Simulation summary

- tetragonal SrWO4: HSE06 atomic volume 14.8 A^3/atom
- orthorhombic HfMnB4 (Pbam): r2SCAN atomic volume 8.8 A^3/atom